| Crystal | Space group | Functional | Result |
|---|---|---|---|
| silver antimony selenide (AgSbSe2) | C2/c, #15 | r2SCAN+rVV10 | electron occupation of the 4d subshell per silver atom 9.8; centroid of the occupied Ag 4d PDOS (E_VBM = 0) -3.87 eV; electron occupation of the 5s subshell per antimony atom 1.9; centroid of the occupied Sb 5s PDOS (E_VBM = 0) -8.74 eV; electron occupation of the 5p subshell per antimony atom 2.5; electron occupation of the 4p subshell per selenium atom 4.6 |
| Co1 In1 Mg1 | Pmmm, #47 | r²SCAN | electron occupation of the 3d subshell per cobalt atom 8.0; mean energy of the filled cobalt 3d states measured from the Fermi level -1.45 eV; electron occupation of the 5s subshell per indium atom 1.3; mean energy of the filled indium 5s states measured from the Fermi level -5.69 eV; electron occupation of the 5p subshell per indium atom 2.6; mean energy of the filled indium 5p states measured from the Fermi level -2.73 eV |
| Ge1 P2 Sc6 Se3 | C2/m, #12 | r²SCAN | electron occupation of the 3d subshell per scandium atom 1.8; mean energy of the filled scandium 3d states measured from the Fermi level -3.13 eV; electron occupation of the 4s subshell per germanium atom 1.4; mean energy of the filled germanium 4s states measured from the Fermi level -8.71 eV; electron occupation of the 4p subshell per germanium atom 3.4; mean energy of the filled germanium 4p states measured from the Fermi level -2.13 eV |
| Mn1 Zn11 Zr1 | C2/m, #12 | r²SCAN | electron occupation of the 4d subshell per zirconium atom 3.8; mean energy of the filled zirconium 4d states measured from the Fermi level -1.94 eV; electron occupation of the 3d subshell per manganese atom 5.9; mean energy of the filled manganese 3d states measured from the Fermi level -3.04 eV; electron occupation of the 3d subshell per zinc atom 10; mean energy of the filled zinc 3d states measured from the Fermi level -7.88 eV |
| Al1 Ba2 O6 Te1 | R-3m, #166 | r²SCAN | electron occupation of the 5p subshell per tellurium atom 1.4; centroid of the occupied Te 5p PDOS (E_VBM = 0) -6.57 eV; electron occupation of the 2p subshell per oxygen atom 5.1; centroid of the occupied O 2p PDOS (E_VBM = 0) -3.59 eV |
| Ir1 La1 O6 Sc1 | P-31c, #163 | r²SCAN | electron occupation of the 5d subshell per iridium atom 6.0; centroid of the occupied Ir 5d PDOS (E_VBM = 0) -5.09 eV; electron occupation of the 2p subshell per oxygen atom 4.8; centroid of the occupied O 2p PDOS (E_VBM = 0) -2.79 eV |
| Sc2PtZn16 | R3m | r²SCAN | electron occupation of the 3d subshell per scandium atom 2.3; mean energy of the filled scandium 3d states measured from the Fermi level -1.58 eV; electron occupation of the 5d subshell per platinum atom 9.3; mean energy of the filled platinum 5d states measured from the Fermi level -3.43 eV; electron occupation of the 3d subshell per zinc atom 10; mean energy of the filled zinc 3d states measured from the Fermi level -7.78 eV |
| Pd4 Pt1 Ti2 | C2/m, #12 | r²SCAN | electron occupation of the 3d subshell per titanium atom 2.7; mean energy of the filled titanium 3d states measured from the Fermi level -2.26 eV; electron occupation of the 4d subshell per palladium atom 9.2; mean energy of the filled palladium 4d states measured from the Fermi level -3.20 eV; electron occupation of the 5d subshell per platinum atom 9.0; mean energy of the filled platinum 5d states measured from the Fermi level -3.66 eV |
| Fe1 Ga5 Sc3 | Amm2, #38 | r²SCAN | electron occupation of the 4p subshell per gallium atom 2.4; mean energy of the filled gallium 4p states measured from the Fermi level -3.14 eV |
| Ba1 Bi1 Sn2 | Cmcm, #63 | r2SCAN+rVV10 | electron occupation of the 5p subshell per barium atom 6.0; mean energy of the filled barium 5p states measured from the Fermi level -14.30 eV; electron occupation of the 5s subshell per tin atom 1.6; mean energy of the filled tin 5s states measured from the Fermi level -7.05 eV; electron occupation of the 5p subshell per tin atom 2.8; mean energy of the filled tin 5p states measured from the Fermi level -2.66 eV |
| Ag1 Ga5 La6 | Immm, #71 | r²SCAN | electron occupation of the 4s subshell per gallium atom 1.2; mean energy of the filled gallium 4s states measured from the Fermi level -5.84 eV; electron occupation of the 4p subshell per gallium atom 2.0; mean energy of the filled gallium 4p states measured from the Fermi level -1.34 eV |
| Ce1 Na2 Pa1 S4 | P2/m, #10 | r²SCAN | electron occupation of the 5d subshell per cerium atom 1.8; electron occupation of the 4f subshell per cerium atom 1.2; mean energy of the filled cerium 4f states measured from the Fermi level -0.89 eV; electron occupation of the 6d subshell per protactinium atom 2.3; electron occupation of the 5f subshell per protactinium atom 1.9; mean energy of the filled protactinium 5f states measured from the Fermi level -1.06 eV |
| C30H12F6N2O2S4 | P-1, #2 | r2SCAN+rVV10 | electron occupation of the 2p subshell per carbon atom 2.6; centroid of the occupied C 2p PDOS (E_VBM = 0) -5.37 eV; electron occupation of the 1s subshell per hydrogen atom 0.7; centroid of the occupied H 1s PDOS (E_VBM = 0) -6.20 eV; electron occupation of the 2p subshell per oxygen atom 4.6; centroid of the occupied O 2p PDOS (E_VBM = 0) -3.71 eV |
| CsCdRhF6 | Imma | r²SCAN | electron occupation of the 2p subshell per fluorine atom 5.7; centroid of the occupied F 2p PDOS (E_VBM = 0) -4.12 eV |
| Rb2Li14Pb3O14 | Immm | r²SCAN | electron occupation of the 2p subshell per oxygen atom 5.2; centroid of the occupied O 2p PDOS (E_VBM = 0) -1.23 eV |
| Au4In | C2/m | r²SCAN | electron occupation of the 5d subshell per gold atom 9.7; mean energy of the filled gold 5d states measured from the Fermi level -4.58 eV; electron occupation of the 5s subshell per indium atom 1.3; mean energy of the filled indium 5s states measured from the Fermi level -6.23 eV; electron occupation of the 5p subshell per indium atom 2.4; mean energy of the filled indium 5p states measured from the Fermi level -4.29 eV |
| potassium pentaselenide (K2Se5) | P212121, #19 | r2SCAN+rVV10 | electron occupation of the 3p subshell per potassium atom 6.0; centroid of the occupied K 3p PDOS (E_VBM = 0) -13.61 eV; electron occupation of the 4p subshell per selenium atom 4.4; centroid of the occupied Se 4p PDOS (E_VBM = 0) -2.67 eV |
| Ga1 In1 Mo2 O8 | P-3m1, #164 | r2SCAN+U | electron occupation of the 4p subshell per gallium atom 0.7; centroid of the occupied Ga 4p PDOS (E_VBM = 0) -5.29 eV; electron occupation of the 4d subshell per molybdenum atom 3.4; centroid of the occupied Mo 4d PDOS (E_VBM = 0) -4.52 eV; electron occupation of the 2p subshell per oxygen atom 4.8; centroid of the occupied O 2p PDOS (E_VBM = 0) -2.94 eV |
| B2 Fe5 | Cmmm, #65 | r²SCAN | electron occupation of the 3d subshell per iron atom 6.7; mean energy of the filled iron 3d states measured from the Fermi level -2.78 eV; electron occupation of the 2p subshell per boron atom 2.8; mean energy of the filled boron 2p states measured from the Fermi level -5.68 eV |
| Am4 Cr3 Mg1 O12 | P-1, #2 | r2SCAN+U | electron occupation of the 2p subshell per oxygen atom 4.9; mean energy of the filled oxygen 2p states measured from the Fermi level -3.99 eV |
| Cu1 Sn2 Ti1 | P4/nmm, #129 | r²SCAN | electron occupation of the 5p subshell per tin atom 2.9; mean energy of the filled tin 5p states measured from the Fermi level -3.42 eV |
| C9H13Cl3N2O | P-1, #2 | r2SCAN+rVV10 | electron occupation of the 2p subshell per nitrogen atom 3.7; centroid of the occupied N 2p PDOS (E_VBM = 0) -5.74 eV; electron occupation of the 3p subshell per chlorine atom 5.1; centroid of the occupied Cl 3p PDOS (E_VBM = 0) -3.72 eV |
| Ge1 Li3 Na1 O4 | I41/a, #88 | r²SCAN | electron occupation of the 4s subshell per germanium atom 0.5; centroid of the occupied Ge 4s PDOS (E_VBM = 0) -5.90 eV; electron occupation of the 4p subshell per germanium atom 1.0; centroid of the occupied Ge 4p PDOS (E_VBM = 0) -3.16 eV; electron occupation of the 2p subshell per oxygen atom 5.2; centroid of the occupied O 2p PDOS (E_VBM = 0) -1.45 eV |
| MnCrTi(PO4)3 | R3c | r2SCAN+U | electron occupation of the 3d subshell per manganese atom 5.1; centroid of the occupied Mn 3d PDOS (E_VBM = 0) -2.32 eV; electron occupation of the 3d subshell per chromium atom 4.0; centroid of the occupied Cr 3d PDOS (E_VBM = 0) -2.30 eV; electron occupation of the 3d subshell per titanium atom 1.9; centroid of the occupied Ti 3d PDOS (E_VBM = 0) -4.84 eV |
| HfPtAg | P4/nmm | r²SCAN | electron occupation of the 5d subshell per hafnium atom 3.0; mean energy of the filled hafnium 5d states measured from the Fermi level -3.08 eV; electron occupation of the 5d subshell per platinum atom 8.9; mean energy of the filled platinum 5d states measured from the Fermi level -3.77 eV; electron occupation of the 4d subshell per silver atom 9.7; mean energy of the filled silver 4d states measured from the Fermi level -5.41 eV |
| O8 S2 Si1 | C2/m, #12 | r2SCAN+rVV10 | electron occupation of the 3p subshell per silicon atom 1.0; centroid of the occupied Si 3p PDOS (E_VBM = 0) -7.03 eV; electron occupation of the 3p subshell per sulfur atom 1.3; centroid of the occupied S 3p PDOS (E_VBM = 0) -6.34 eV; electron occupation of the 2p subshell per oxygen atom 4.8; centroid of the occupied O 2p PDOS (E_VBM = 0) -3.06 eV |
| C19H17NS | P-1, #2 | r2SCAN+rVV10 | electron occupation of the 3p subshell per sulfur atom 4.2; centroid of the occupied S 3p PDOS (E_VBM = 0) -1.97 eV |
| Na1 Pa1 S4 Tl2 | P2/m, #10 | r2SCAN+rVV10 | electron occupation of the 6s subshell per thallium atom 1.9; centroid of the occupied Tl 6s PDOS (E_VBM = 0) -4.27 eV; electron occupation of the 6p subshell per thallium atom 0.9; electron occupation of the 6d subshell per protactinium atom 2.7; electron occupation of the 5f subshell per protactinium atom 1.7; centroid of the occupied Pa 5f PDOS (E_VBM = 0) -1.53 eV |
| SmFeC2 | Amm2 | r²SCAN | electron occupation of the 5d subshell per samarium atom 2.0; mean energy of the filled samarium 5d states measured from the Fermi level -3.33 eV; electron occupation of the 3d subshell per iron atom 6.6; mean energy of the filled iron 3d states measured from the Fermi level -2.58 eV; electron occupation of the 2p subshell per carbon atom 3.3; mean energy of the filled carbon 2p states measured from the Fermi level -4.89 eV |
| B3 Ni1 Ta3 | Cmcm, #63 | r²SCAN | electron occupation of the 5d subshell per tantalum atom 4.0; mean energy of the filled tantalum 5d states measured from the Fermi level -3.11 eV; electron occupation of the 3d subshell per nickel atom 8.7; mean energy of the filled nickel 3d states measured from the Fermi level -2.80 eV; electron occupation of the 2p subshell per boron atom 2.6; mean energy of the filled boron 2p states measured from the Fermi level -4.31 eV |
| Pd8SnGe2 | Immm | r²SCAN | electron occupation of the 4s subshell per germanium atom 1.4; mean energy of the filled germanium 4s states measured from the Fermi level -9.35 eV; electron occupation of the 4p subshell per germanium atom 2.7; mean energy of the filled germanium 4p states measured from the Fermi level -4.20 eV |
| Ba1 Fe2 Nd1 O5 | P4/mmm, #123 | r2SCAN+U | electron occupation of the 2p subshell per oxygen atom 5.1; centroid of the occupied O 2p PDOS (E_VBM = 0) -4.00 eV |